Simulation summary

* rutile cell of 8 TiO₂ formula units in which tin replaces 5 of the titanium atoms, one SQS supercell, lattice relaxed at 0 GPa, space group Imm2, axes as in ideal rutile with a ≤ b: PBEsol on r²SCAN+rVV10 geometries (remark: not checked against measurements) mean Born effective charge of O along a -2.40 e, mean Born effective charge of O along b -2.40 e, mean Born effective charge of O along c -2.79 e